Zr3MoC4 (C2/m, #12), ε = +4.5% along [001], all other strain components zero by GGA-PBE => density of electronic states g(E) within roughly 0.2 eV on either side of the Fermi level 0.374 states/eV per atom, strain energy per atom 33.58 meV atom⁻¹, uniaxial stress (tension positive) 18.47 GPa
orthorhombic NiGe, (010) biaxial strain, ε = +1% by rev-vdW-DF2 => density of electronic states g(E) within roughly 0.2 eV on either side of the Fermi level 0.336 states/eV per atom